Calculated properties

compound & system & theory & remark & result \\
\hline
gas-phase ligand exchange between Ga(CH3)3 and TiCl4 to form Ga(CH3)2Cl and Ti(CH3)Cl3 & - & PW6B95-D3(BJ)//ωB97X-D3(BJ) & not checked against measurements & reaction enthalpy at 298 K 3.3 kJ/mol \\
gas-phase reaction Si2H6 → SiH3SiH2 + H & - & rev-vdW-DF2//PBE0-D3(BJ) & not checked against measurements & reaction enthalpy at 298 K 365.1 kJ/mol \\
gas-phase reaction Hf(NMe2)4 + NH3 → Hf(NH2)(NMe2)3 + HNMe2 & - & PBE0-D3(BJ) & not checked against measurements & reaction enthalpy at 298 K 6.8 kJ/mol; reaction entropy at 298 K and 1 bar 32 J/(mol K) \\
gas-phase reaction AlCl2(NiPr2) → AlHCl2 + iPrN=CMe2 & - & CCSD(T)//PBE0-D3(BJ) & not checked against measurements & reaction enthalpy at 298 K 155.3 kJ/mol \\
the gas-phase insertion SiCl4 + SiCl2 → Si2Cl6 & - & PBE0-D3(BJ)//ωB97X-D3(BJ) & - & reaction enthalpy at 298 K -158.4 kJ/mol \\
gas-phase ligand exchange between AlCl3 and Al(C2H5)3 to form Al(C2H5)Cl2 and Al(C2H5)2Cl & - & r²SCAN-D4//ωB97X-D3(BJ) & not checked against measurements & reaction enthalpy at 298 K -38.0 kJ/mol \\
abstraction ReF6(g) + H(g) → ReF5(g) + HF(g) & - & ωB97M-V//ωB97X-D3(BJ) & this method missed its lab check on transition metals' reaction enthalpies; strong spin-orbit coupling is left out & reaction enthalpy at 298 K -199.5 kJ/mol; Gibbs energy of reaction at 100 °C and 1 bar -217.8 kJ/mol; Gibbs energy of reaction at 200 °C and 1 bar -222.6 kJ/mol; Gibbs energy of reaction at 300 °C and 1 bar -227.1 kJ/mol; Gibbs energy of reaction at 400 °C and 1 bar -231.4 kJ/mol \\
gas-phase reaction Ru(CH2CHCHCH2)(PhEt) → Ru(CH2CHCHCH2) + PhEt & PhEt: ethylbenzene & ωB97M-V//PBE0-D3(BJ) & not checked against measurements; unsure, as CCSD(T) disagrees & reaction enthalpy at 298 K 302.2 kJ/mol \\
gas-phase reaction Ta((CH3)3CN)(N(CH3)2)3 → TaH((CH3)3CN)(N(CH3)2)2 + CH3NCH2 & - & RPBE//PBE0-D3(BJ) & not checked against measurements & reaction enthalpy at 298 K 131.2 kJ/mol \\
the gas-phase reaction Zn(C2H5)(dmap) → ZnH(C2H5) + CH3N(CH3)CH2C(CH3)O & dmap: 1-dimethylamino-2-propoxide & optB88-vdW//PBE0-D3(BJ) & not checked against measurements & reaction enthalpy at 298 K 135.3 kJ/mol \\
gas-phase reaction CoCp(CO)2 → CoCp(CO) + CO & - & PBE0-D3(BJ) & the same calculation in ωB97M-V missed its lab check & reaction enthalpy at 298 K 135.3 kJ/mol; reaction entropy at 298 K and 1 bar 164 J/(mol K) \\
gas-phase reaction Hf(MeCp)2Me(OMe) + HF → Hf(MeCp)MeF(OMe) + MeCpH & - & PBE0-D3(BJ) & not checked against measurements & reaction enthalpy at 298 K -43.5 kJ/mol; reaction entropy at 298 K and 1 bar 70 J/(mol K) \\